amorphous HfO2 with 6.7 OH per nm², surface Hf atom (bonded to 6 O, and to N of the adsorbate; 3.2 Å below the adsorbate-free surface's top heavy atom) beside intact adsorbed SiMe3(NMe2), coverage 0.84 per nm² by r2SCAN ΔSCF on r2SCAN+rVV10 geometries (remark: its lab check passed, but had no case like this; one small patch, and a learned potential made the glass; its calibration, in a metal, may not carry over; less sure for a transition metal in a compound) → hafnium 4f7/2 ionisation energy referred to the adsorbate-free surface's vacuum level after calibration against a single measured line 20.80 eV